DFT results

* FeNiCu in P3m1, (11-20) surface, 6.2 Å film: SevenNet-l3i5 (machine-learned potential) surface energy 1.62 J/m^2
* InAl2P3 in P3m1, (11-20) surface, 8.0 Å film: PET-OMat-S+D3(BJ) (machine-learned potential) surface energy 0.97 J/m^2
* alpha-cristobalite SiO2 in P4_12_12, (001) surface, 5.3 Å thick film: SevenNet-l3i5 (machine-learned potential) surface energy 1.92 J/m^2; vs measured: SiO2 (amorphous): mean surface energy = 0.27 J/m² (surface enthalpy)
* ZrV2N3 in P-3m1, (10-10) surface, 10.5 Å film: r²SCAN surface energy 1.85 J/m^2
* Zr5C2N3 in C2/m, (100) surface, 3.6 Å thick film: GGA-PBEsol surface energy 2.11 J/m^2
* AuSe in C2/m, (010) surface, 3.7 Å thick film: DFT-LDA surface energy 0.84 J/m^2
* SnSiO4 in C2221, (110) surface, 5.1 Å film: GGA-PBEsol surface energy 0.38 J/m^2
* PtCuAl4 in Cmme, (110) surface, 6.6 Å thick film: GGA-PBEsol surface energy 1.32 J/m^2
* Zr3N2 in R-3c, (0001) surface, 10.4 Å thick film: GGA-PBE (remark: doubtful: it includes the strain energy of another functional's geometry) surface energy 2.41 J/m^2
* baddeleyite (ZrO2), (100) surface, 15.2 Å thick film: GGA-PBEsol surface energy 1.60 J/m^2; vs measured: ZrO2 (monoclinic, P21/c): mean surface energy = 1.9 J/m² (surface enthalpy, derived from experimental data)
* orthorhombic NiGe, (001) surface, 11.5 Å thick film: GGA-PBEsol surface energy 1.70 J/m^2
* 2H-AlP, (11-20) surface, 11.6 Å thick film: WC (remark: doubtful: it includes the strain energy of another functional's geometry) surface energy 0.90 J/m^2
* LiGaS2 in P3m1, (11-20) surface, 15.2 Å film: r²SCAN (remark: doubtful: it includes the strain energy of another functional's geometry) surface energy 0.26 J/m^2
* TiNiCu in I4mm, (110) surface, 6.6 Å thick film: EAM (force field) surface energy 1.61 J/m^2
* wurtzite CdO in P63mc, (10-10) surface, 15.7 Å film: r²SCAN surface energy 0.90 J/m^2; vs measured: CdO (Fm-3m): mean surface energy = 0.5 J/m² (rough surface enthalpy from heat of dissolution of powder, heat of solution calorimetry)
* RuNi7Si4 in C2/m, (100) surface, 5.1 Å thick film: PET-OMat-S (machine-learned potential) surface energy 1.95 J/m^2